Computed values

MoOBr/t-MoSi2(112) (Si-terminated) was studied in r²SCAN+rVV10//rev-vdW-DF2 (remark: the same calculation in rev-vdW-DF2 missed its lab check), where its adsorption energy, with more negative values meaning stronger binding equals -5.83 eV and its formation energy referenced to solid Mo and gas-phase HBr, H2O and H2 equals -2.64 eV.
H2O adsorbate on non-crystalline SiO2 with an areal density of 4.1 OH groups per nm² (molecular adsorption, coverage 0.69 nm⁻²) was studied in HSE06-D3//r²SCAN+rVV10 (remark: the same calculation in r2SCAN+rVV10 missed its lab check; one small patch, and a learned potential made the glass; the surface is metastable, as it has a lower form), where its E_ad (negative values indicate attraction to the surface) equals -0.75 eV.
Hf(OMe)4 adsorbed on Si0.5Ge0.5(100)-(2×1), with one H on each dimer atom (molecular adsorption, coverage 0.82 nm⁻²) was studied in HSE06-D3//r²SCAN+rVV10 (remark: not checked against measurements; one random arrangement of the alloy; counts from the monomer, though the vapour can be largely dimers; at best metastable, as a reacted form is lower in r2SCAN+rVV10), where its E_ad (negative values indicate attraction to the surface) equals -0.63 eV.
MoF6 adsorbed on the clean α-Al2O3(0001) surface (molecular adsorption, coverage 0.73 nm⁻²) was studied in RPA@PBEsol//r²SCAN+rVV10 (remark: not checked against measurements; partly dissociated, with a bond stretched by over 18%; at best metastable, as a reacted form is lower in r2SCAN+rVV10; a bond of the surface opens), where its E_ad (negative values indicate attraction to the surface) equals -2.05 eV.
Within r²SCAN+rVV10, Ta(NMe2)5 adsorbed on hydroxylated anatase TiO2(001), with 4.7 terminal OH per nm² (molecular adsorption, coverage 0.78 nm⁻²) (remark: not checked against measurements; the gap nearly closes, so it's sensitive to the cell and method; the real surface's reconstruction is left out; at best metastable, as a reacted form is lower in r2SCAN+rVV10) is found to have an E_ad (negative values indicate attraction to the surface) of -0.91 eV.
Within RPBE//rev-vdW-DF2, Al(CH2CHCH2)(CH3)2(ads) on CoAl(110) with Al/Co termination (remark: the same calculation in rev-vdW-DF2 missed its lab check; a bond is so stretched that an adsorbate may be little more than its pieces; some starts fell apart, so it may be short-lived) is found to have an adsorption energy, with more negative values meaning stronger binding of -1.25 eV and a reaction energy of formation from solid aluminum, gaseous CH4 and gaseous H2 of 3.78 eV.
Within r²SCAN+rVV10, PH3 on Si(110) terminated by one H atom per surface Si atom (molecular adsorption, coverage 0.80 nm⁻²) (remark: not checked against measurements) is found to have an E_ad (negative values indicate attraction to the surface) of -0.14 eV.
Within RPBE-D3//r²SCAN+rVV10, InMe3 adsorbed on β-Si3N4(0001) with 6.0 NH2 and 6.0 NH per nm² (molecular adsorption, coverage 0.67 nm⁻²) (remark: not checked against measurements) is found to have an E_ad (negative values indicate attraction to the surface) of -0.97 eV.
N2H4 adsorbed on Ru(0001) was studied in rev-vdW-DF2 (remark: this method missed its lab check), where its adsorption energy, with more negative values meaning stronger binding equals -1.74 eV and its energy of formation from NH3(g) and H2(g) equals 0.16 eV.
Within rev-vdW-DF2, Hf(MeCp)2Me(OMe) adsorbed on bare Mo(110) (molecular adsorption, coverage 0.65 nm⁻²) (remark: the same calculation in r2SCAN+rVV10 missed its lab check; partly dissociated, with a bond stretched by over 18%; at best metastable, as a reacted form is lower in r2SCAN+rVV10) is found to have an E_ad (negative values indicate attraction to the surface) of -1.95 eV.
H2 adsorbed on a free monolayer of h-BN (coverage 0.74 per nm², intact) was studied in rev-vdW-DF2//r²SCAN+rVV10 (remark: not checked against measurements), where its E_ad (negative values indicate attraction to the surface) equals -0.05 eV.
Within HSE06-D3//r²SCAN+rVV10, dicobalt hexacarbonyl tert-butylacetylene adsorbed on bare monoclinic ZrO2(-111) (coverage 0.75 per nm², intact) (remark: not checked against measurements; at best metastable, as a reacted form is lower in r2SCAN+rVV10) is found to have an E_ad (negative values indicate attraction to the surface) of -2.00 eV.
CH3CH(CH3)NCH2(ads) on NiSi(111) with Ni/Si termination was studied in rev-vdW-DF2 (remark: this method missed its lab check), where its adsorption energy, with more negative values meaning stronger binding equals -2.50 eV and its ΔE_form with CH4, NH3 and H2 gases as the energy reference equals 1.67 eV.
Si-precovered Rh(111) (9.9 Si per nm²) with adsorbed SiH4 (A = 1.01 nm²) was studied in RPBE//rev-vdW-DF2 (remark: the same calculation in rev-vdW-DF2 missed its lab check on clean surfaces), where its adsorption energy, with more negative values meaning stronger binding equals 0.13 eV.
SiF2 adsorbed on amorphous HfO2 with 6.7 OH per nm² (coverage 0.84 per nm², intact) was studied in ωB97M-V//r²SCAN+rVV10 (remark: not checked against measurements; one small patch, and a learned potential made the glass), where its E_ad (negative values indicate attraction to the surface) equals -1.29 eV.
HBr adsorbed on bare hexagonal La2O3(0001) (coverage 0.83 per nm², intact) was studied in HSE06-D3//r²SCAN+rVV10 (remark: not checked against measurements; at best metastable, as a reacted form is lower in r2SCAN+rVV10), where its E_ad (negative values indicate attraction to the surface) equals -0.39 eV.
Within RPBE-D3//r²SCAN+rVV10, CO2 on the bare surface of amorphous InGaZnO4 (molecular adsorption, coverage 0.86 nm⁻²) (remark: not checked against measurements; one small patch, and a learned potential made the glass; a bond of the surface opens) is found to have an E_ad (negative values indicate attraction to the surface) of -0.50 eV.
the AlCl3/Cu(111) adsorption system was studied in optB88-vdW//rev-vdW-DF2 (remark: the same calculation in rev-vdW-DF2 missed its lab check), where its adsorption energy, with more negative values meaning stronger binding equals -1.33 eV and its reaction energy of formation from solid aluminum, gaseous HCl and gaseous H2 equals -4.62 eV.
Within RPBE//rev-vdW-DF2, AlH(N(CH3)2)2 adsorbed on Al-terminated θ-CuAl2(001) (remark: the same calculation in rev-vdW-DF2 missed its lab check) is found to have an adsorption energy, with more negative values meaning stronger binding of -1.27 eV and a formation energy referenced to solid Al and gas-phase CH4, NH3 and H2 of 3.29 eV.
SiMe3Cl adsorbed on bare bixbyite In2O3(111) (molecular adsorption, coverage 0.56 nm⁻²) was studied in r²SCAN+rVV10 (remark: not checked against measurements; at best metastable, as a reacted form is lower in r2SCAN+rVV10), where its E_ad (negative values indicate attraction to the surface) equals -1.00 eV.
Within optB88-vdW//rev-vdW-DF2, an adsorbed Cl atom on the Si-terminated TiSi(210) surface (b < c < a) (remark: the same calculation in rev-vdW-DF2 missed its lab check) is found to have an adsorption energy, with more negative values meaning stronger binding of -3.76 eV and an energy of formation from HCl(g) and H2(g) of -1.56 eV.
SiH3Cl adsorbed on Si-terminated Mo3Si(110) was studied in RPBE//rev-vdW-DF2 (remark: the same calculation in rev-vdW-DF2 missed its lab check), where its adsorption energy, with more negative values meaning stronger binding equals -0.90 eV and its ΔE_form with SiH4, HCl and H2 gases as the energy reference equals -1.58 eV.
Within r²SCAN+rVV10, SiCl4 on TiN(111) with the next N layer replaced by a full layer of F (molecular adsorption, coverage 1.08 nm⁻²) (remark: not checked against measurements; an idealized termination) is found to have an E_ad (negative values indicate attraction to the surface) of -0.39 eV.
ethanoic acid adsorbed on the clean (110) face of InP (molecular adsorption, coverage 0.68 nm⁻²) was studied in HSE06-D3//r²SCAN+rVV10 (remark: the same calculation in r2SCAN+rVV10 missed its lab check), where its E_ad (negative values indicate attraction to the surface) equals -1.12 eV.